Computed values

Within PBEsol ΔSCF on r²SCAN+rVV10 geometries, a surface W atom (bonded to H and 10 W; level with the adsorbate-free surface's top heavy atom; one of 2 alike) beside the adsorbed product of the step N2H4 → NHNH2* + H* (N2H4 dissociates at a bond to H) on clean W(110) (adsorbed at an areal density of 0.88/nm²) (remark: its lab check passed, but had no case like this; the product may have lower forms) is found to have a binding energy of the W 4f7/2 photoemission line (zero at the Fermi level, calibrated using one measured line) of 31.17 eV and a W 4f7/2 CLS relative to the substrate component of -0.22 eV. A W atom (in Cl4W; bonded to 4 Cl, and to 3 Cu of the surface) of the adsorbed product of the step WCl5 → WCl4* + Cl* on clean Cu(100) (adsorbed at an areal density of 0.99/nm²) was studied in RPBE ΔSCF on r²SCAN+rVV10 geometries (remark: its lab check passed, but had no case like this; may be in another magnetic state; its calibration, in a metal, may not carry over; the product may have lower forms; less sure for a transition metal in a compound), where its binding energy of the W 4f7/2 photoemission line (zero at the Fermi level, calibrated using one measured line) equals 31.56 eV.